Calculated properties

Formula & Space group & System & Theory & Remark & Result \\
\hline
LaTaN3 & #12 & temperature: 300, grain: 20 & r²SCAN & - & r2SCAN-BTE phonon thermal conductivity at room temperature, maximised over all directions 10.02 W/(m K); isotopically pure average lattice thermal conductivity at room temperature (r2SCAN, BTE) 8.17 W/(m K); proportion of heat-carrying phonon scattering due to four-phonon interactions in an r2SCAN BTE calculation at room temperature 2.5 %; mean free path above which phonons carry half of the heat at room temperature (Boltzmann transport, r²SCAN) 40.0 nm; lattice thermal conductivity κa at room temperature from r2SCAN BTE calculations 6.65 W/(m K); κ_lat,b (300 K, BTE, r2SCAN) 10.02 W/(m K) \\
Zn4O(AsO4)2 & #14 & start: r²SCAN & G0W0 from r2SCAN & - & minimum over k of Ec(k) − Ev(k) in r2SCAN-based G0W0 4.65 eV; lowest direct bandgap relative to the fundamental bandgap (one-shot GW from r2SCAN) 0.00 eV \\
TbS & Pm-3m & wavelength: 633, thickness: 10 & PBEsol, for the best-conducting or the mean polarisation & above a zero of ε1 at 1.86 eV that is too damped to count & lowest plasmon energy for the most conductive or the average polarisation 17.52 eV \\
ordered CdSn0.5Ge0.5P2 & #82 & - & r²SCAN & - & bulk elastic modulus 69 GPa \\
Cu2ZnSiSe3S & Cm & - & r2SCANh & - & ion-clamped dielectric constant 7.04; frequency of the lowest Γ-point optical mode 69 cm⁻¹; highest zone-centre vibrational frequency including the LO shift 490 cm⁻¹ \\
LiGdCl4 & #88 & - & r2SCAN+rVV10 & without scattering by spins & lattice thermal conductivity κa at room temperature from r2SCAN BTE calculations 1.55 W/(m K); κ_lat,b (300 K, BTE, r2SCAN) 1.55 W/(m K); lattice contribution to the c-axis thermal conductivity at room temperature from Boltzmann transport theory at the r2SCAN level 1.76 W/(m K); isotopically pure average lattice thermal conductivity at room temperature (r2SCAN, BTE) 1.63 W/(m K); r2SCAN-BTE phonon thermal conductivity at room temperature, maximised over all directions 1.76 W/(m K) \\
V4MoMn(102) & #123 & - & r²SCAN & - & γ_surf 2.66 J/m2 \\
SrCa(O2)2 & P4/mmm & - & r²SCAN & - & ΔEf -2.06 eV atom⁻¹ \\
FePt2 & #139 & - & r2SCAN+rVV10 & - & maximum local magnetic moment 3.33 μ_B; saturation magnetic polarisation Js 1.06 T; magnitude of the spin polarisation P at the Fermi energy 41 %; energy advantage of parallel spin alignment over the best alternative arrangement 14 meV per magnetic atom \\
MgZn2Te3 & #9 & - & Boltzmann equation in r2SCAN+rVV10 & - & max/min LTC anisotropy at room temperature (DFT-r2SCAN + BTE) 1.12; minimum principal component of κph(300 K) from the BTE at the r²SCAN level 11.14 W/(m K); mean ratio of phonon line width to phonon frequency at room temperature (DFT-BTE, r2SCAN) 1.02 %; direction-averaged lattice contribution to the thermal conductivity at room temperature from Boltzmann transport theory at the r2SCAN level 11.68 W/(m K); average κ_lat (r2SCAN+vdW, 300 K, grain size 20 nm) 1.88 W/(m K) \\
Sr2Ag & #12 & - & r²SCAN & - & net magnetic moment μ 0.00 μB/atom \\
CeCdIn & #164 & - & r²SCAN & - & shear modulus μ 36 GPa; Young's modulus of elasticity 89 GPa \\